Computed values

With HSE, we obtain for TlTe in I4/mcm a calculated E_gap of 0.2 eV.